When V_O near the interface of orthorhombic HfO2 with its (100) face on amorphous SiO2 (distance to interface 1 = 1.9 Å, in a-SiO2, Si coordination number 2) is calculated with HSE (remark: one site in one model; the defect moves or rebonds away from this site; not converged with the cell's size; this method missed its lab check; includes rebonding), the configuration coordinate displacement ΔQ for the +2/0 transition is 27.4 amu^½ Å. When Rh in place of one Si atom in the top plane of the Co/Si-terminated CoSi(100) surface is calculated with r2SCAN+rVV10 on rescaled rev-vdW-DF2 geometries (remark: the same calculation in rev-vdW-DF2 missed its lab check on pure metals; the slab may have a lower magnetic state), the E_segr from a like site at 4.4 Å depth to this site (negative if exothermic) is -0.55 eV. We ran r2SCAN with semicore states on an O atom (bonded to 3 In and 1 Zn at 1.98 to 2.24 Å) in amorphous phase of In-Ga-Zn-O with 2:3:1 cation stoichiometry (defect-free, melt-quenched sample 3) (remark: such values missed their lab check; a learned potential made the glass) and found that its ¹⁷O C_Q is 2.25 MHz. When a Ni(112) slab [Fm-3m] (miscut from (111), without reconstruction) is calculated with r2SCAN+rVV10 on rescaled PBEsol geometries (remark: not checked against measurements), the work function is 4.67 eV. When Ni (Fm-3m) is measured, the work function is 5.15 eV (clean metal electrode). When interstitial Sn in a-Si:H with 10 at.% H (charge state 0, averaged over the lowest-energy site in each cell) is calculated with DD-PBE0 on r2SCAN geometries (remark: not checked against measurements; a learned potential made the glass; the glass settled further in some cells), the incorporation energy relative to an isolated Sn atom is -2.69 eV. We ran ωB97M-V/SMD//B3LYP-D4 on the aqueous cleavage of the Hf-N bond of Hf(OH)3-NHHf(OH)3 (a cluster model of the oxidised surface of a nitride of Hf) by HF2⁻ (3 further explicit waters, etchant at 1 mol/L, a path on which the metal first binds the new group) (remark: this method missed its lab check; no saddle was found, so a constrained structure stands in for it; includes the metal's uptake of water; the metal may hold too few waters; forms with a further bridge, which can be much lower, were left out) and found that its Gibbs free energy change from the isolated reactants to transition state 3 (hafnium–nitrogen bond scission) at 25 °C is -182.9 kJ mol⁻¹. We ran r2SCAN molecular dynamics on the recoil ejection of AlO from the surface of initially bare Al(111), then modified (added O: 7.3 per nm²) (kick along the outward normal to the group AlO as a whole with ligands that it shared with its neighbours, which has 8 Al-Al, 1 Al-O and 2 O-Al bonds to the surface and whose Al lies 0.70 Å below the highest atom, 0.83 nm² cell at 0 K, one trajectory after a recoil of 11.66 eV, the departing fragment being the kicked atoms with any ligands that hung on them, less any that have broken away) and found that its magnetic moment within the departing fragment's atomic spheres at 72.67 fs is 0.00 Bohr magnetons, its magnetic moment within the departing fragment's atomic spheres at 96.2 fs is 0.00 Bohr magnetons, its magnetic moment within the departing fragment's atomic spheres at 123.93 fs is 0.00 Bohr magnetons and its magnetic moment within the departing fragment's atomic spheres at 159.97 fs is 0.00 Bohr magnetons. When an O atom (bonded to 2 In and 1 Ga; 3.87 Å from the defect) at an O vacancy (charge 0; the missing O was bonded to 2 In and 2 Ga; nearest metals Ga at 1.7 Å, In at 2.3 Å, Ga at 2.4 Å, In at 2.5 Å and Ga at 3.5 Å) in amorphous In-Ga oxide (In:Ga = 3:1) is calculated with HSE06 on r2SCAN geometries (remark: such values missed their lab check; a learned potential made the glass; the structure isn't a minimum in HSE06; it may ionize in a larger cell), the ¹⁷O C_Q is 5.75 MHz. We ran HSE on the Mn_Ga–Be_Ga center in gallium nitride GaN (charge +1, spin 1, about Cs symmetry, nucleus: Ga with 4 N at 1.92 to 2.04 Å, 3.19 Å from the atom with the most spin, mean of 2 alike) (remark: the isotropic part lacks core polarization) and found that its ⁶⁹Ga isotropic hyperfine coupling is 28.8 MHz and its Ga-69 dipolar hyperfine constant A_dip (A∥ = A_iso + 2A_dip) is 2.28 MHz. When gaseous Hf(CH2SiH2CH2SiH2(cyclo[CHCHCHCHC(CH3)]))(MeCp)(CH3)2 is calculated with ωB97X-D3(BJ), the total dipole moment is 1.62 D. When an O atom (bonded to 1 Ga and 2 Zn; 2.45 Å from the defect) at interstitial H (charge -1; as a hydroxyl; nearest metals Zn at 2.2 Å, Zn at 2.4 Å, Zn at 2.4 Å, Zn at 2.4 Å and Zn at 2.7 Å) in amorphous Ga-Zn-O with Ga:Zn = 1:2 is calculated with HSE06 on r2SCAN geometries (remark: such values missed their lab check; a learned potential made the glass; metals trap two of the electrons, and in HSE06 such forms are almost never as stable as charge +1; includes a lasting rearrangement of the glass), the ¹⁷O C_Q is 4.38 MHz. We ran LAK on r2SCAN geometries on an O atom (bonded to 3 Ga; to 4 Ga without the defect; 3.99 Å from the defect) at an O vacancy holding one H (charge -1; as H on metal; the missing O was bonded to 2 Ga and 1 Zn; nearest metals Ga at 1.7 Å, Zn at 2.0 Å, Ga at 2.5 Å, Zn at 3.0 Å and Ga at 3.1 Å) in amorphous Ga-Zn-O with Ga:Zn = 2:1 (remark: such values missed their lab check; a learned potential made the glass; metals trap two of the electrons) and found that its ¹⁷O C_Q is 4.56 MHz. When gaseous S(NHMe)(NEtMe) (name: (ethylmethylamido)(methylamido)sulfur) is calculated with binary-encounter-Bethe (BEB) theory on Hartree-Fock orbitals with an ωB97M-V threshold (remark: not checked against measurements), the Maxwellian electron-impact ionization rate coefficient at T_e = 2 eV is 6.2e-16 m³/s, the Maxwellian electron-impact ionization rate coefficient at T_e = 3 eV is 4.2e-15 m³/s, the Maxwellian electron-impact ionization rate coefficient at T_e = 5 eV is 2.5e-14 m³/s and the Maxwellian electron-impact ionization rate coefficient at T_e = 10 eV is 1.3e-13 m³/s. We ran r²SCAN on an In atom (bonded to 5 O; 3.53 Å from the defect) at an O vacancy holding one H (charge -1; as H on metal; the missing O was bonded to 1 In and 2 Ga; nearest metals Ga at 1.6 Å, In at 1.7 Å, Ga at 2.1 Å, In at 3.5 Å and In at 3.6 Å) in amorphous phase of In-Ga-Zn-O with 4:1:1 cation stoichiometry (remark: such values missed their lab check, which had only other elements; a learned potential made the glass; it may ionize in a larger cell; metals trap two of the electrons, and in HSE06 such forms are almost never as stable as charge +1; the sign means little, as η is near 1) and found that its quadrupole coupling constant C_Q of ¹¹⁵In is -321 MHz and its quadrupolar asymmetry parameter η_Q is 0.99. When the N_C–B_C center in 3C-SiC (3C polytype, charge +1, spin 1/2, about Cs symmetry, nucleus: N with 4 Si at 1.88 to 1.92 Å, part of the defect, 3.11 Å from the atom with the most spin) is calculated with HSE, the principal component of A(¹⁴N) with the smallest absolute value is -0.46 MHz, the nitrogen-14 hyperfine interaction tensor eigenvalue with the middle absolute value is -0.59 MHz, the largest-magnitude principal value of the ¹⁴N hyperfine tensor is -0.66 MHz and the core polarisation term of the ¹⁴N isotropic HFCC is 0.06 MHz. We ran r2SCAN ΔSCF on r2SCAN+rVV10 geometries on an N atom (in C6H18N3Zr; bonded to 2 C and Zr, and to Zr of the surface) of the adsorbed product of the step O-H* + Zr(NMe2)4 → O-Zr(NMe2)3* + HNMe2 on monoclinic ZrO2(001) hydroxylated to 7.5 bridged OH groups/nm² (θ = 0.93 nm⁻²) (remark: its lab check passed, but had no case like this; the product may have lower forms) and found that its N 1s core ionization energy (relative to the vacuum level of the surface with no adsorbate, calibrated using one experimental peak) is 402.81 eV.